{"formula": "cluster of 2 Pt atoms on the bare NiAl(110) surface", "case": "lowest heaped or upright form", "xc": "r2SCAN+rVV10", "r_min(Pt-Pt) within the cluster [Å]": 2.34, "nearest-neighbor distance to a surface Ni atom [Å]": 2.39, "net atomic charge summed over the cluster, Bader method [e]": -1.49, "net spin magnetization of the cluster by Hirshfeld partitioning [μ_B]": 0.0, "adhesion energy from a single-point free-cluster reference at the supported geometry (positive if bound) [eV]": 4.69}